DFT results

Within HSE, Ruddlesden-Popper Ba2O4Zr (I4/mmm, no. 139) (temperature: 300) is found to have a lattice thermal conductivity in its best direction at 300 K by the Boltzmann equation in HSE06 of 3.52 W/(m K), a mean lattice thermal conductivity with one isotope of each element at 300 K by the Boltzmann equation in HSE06 of 3.24 W/(m K), a share of the heat-carrying phonons' scattering that is by four-phonon collisions at 300 K by the Boltzmann equation in HSE06 of 21.1 %, a free path beyond which half of the heat is carried at 300 K by the Boltzmann equation in HSE06 of 6.5 nm, a lattice thermal conductivity along a at 300 K by the Boltzmann equation in HSE06 of 3.52 W/(m K) and a lattice thermal conductivity along b at 300 K by the Boltzmann equation in HSE06 of 3.52 W/(m K).
Within the Boltzmann equation for a metal (on r2SCAN's electron-phonon coupling, with PBEsol's spin-orbit correction), PdPt2Si (Cmcm, no. 63) is found to have a mean free path of electrons at 300 K in r2SCAN, with any correction for spin-orbit coupling of 6.9 nm, a phonon-limited resistivity at 300 K of 19.55 μΩ cm, a resistivity at 300 K of a square wire 8 nm wide in r2SCAN, with any correction for spin-orbit coupling of 29.9 μΩ cm, a Drude lifetime of the electrons at 300 K in r2SCAN, with any correction for spin-orbit coupling of 11.0 fs, a ratio of the highest to the lowest resistivity by direction in r2SCAN, with any correction for spin-orbit coupling of 1.23 and a phonon-limited resistivity at 300 K along the best direction in r2SCAN, with any correction for spin-orbit coupling of 17.16 μΩ cm.
Ba3Cu2O5 (Immm) was studied in Boltzmann equation in the hybrid HSE06 (remark: without scattering by spins), where its ratio of the best direction's lattice thermal conductivity to the worst's at 300 K by the Boltzmann equation in HSE06 equals 1.42, its lattice thermal conductivity in its worst direction at 300 K by the Boltzmann equation in HSE06 equals 3.74 W/(m K) and its mean lattice thermal conductivity in HSE06 at 300 K equals 4.47 W/(m K).
The (100) surface of Ti2CoAl8 (P4/mmm) (no spin) was studied in r²SCAN, where its surface energy equals 1.7 J/m².
FeMnO5Y (Pbam, no. 55) (temperature: 300) was studied in HSE (remark: without scattering by spins), where its lattice thermal conductivity in its best direction at 300 K by the Boltzmann equation in HSE06 equals 10.61 W/(m K), its mean lattice thermal conductivity with one isotope of each element at 300 K by the Boltzmann equation in HSE06 equals 8.76 W/(m K), its lattice thermal conductivity along a at 300 K by the Boltzmann equation in HSE06 equals 6.12 W/(m K), its lattice thermal conductivity along b at 300 K by the Boltzmann equation in HSE06 equals 9.41 W/(m K) and its lattice thermal conductivity along c at 300 K by the Boltzmann equation in HSE06 equals 10.61 W/(m K).
Within r²SCAN, FeO6PdSr2 (R-3, no. 148) is found to have a shear modulus of 40 GPa and a Young's modulus of 110 GPa.
ScRhP (Pnma) was studied in r2SCAN+rVV10, where its bulk modulus equals 180 GPa.
Sc2N (R-3m) was studied in GGA-PBEsol, where its density equals 3.70 g/cm³, its energy above competing phases equals 17 meV/atom and its states at Fermi level equals 0.69 per eV per atom.